## CaTeO4 (I41/a), neutral O vacancy, 24-atom cell, from the pure elements
GGA-PBEsol results
ΔEf: 0.99 eV

## Mn4Co8GaSi3 (R-3m), neutral Co vacancy (V_Co) (site 3 of 4), 48-atom cell, from the pure elements
BEEF-vdW results
remark: doubtful: it includes the strain energy of another functional's geometry
ΔEf: 0.73 eV